First-principles data

Calculations on Mg2CdTeSe2 (Pmn21) with r2SCAN+rVV10 yield a density of 4.30 g/cm³, an energy above competing phases of 51 meV/atom and a cohesive energy of 3.25 eV/atom.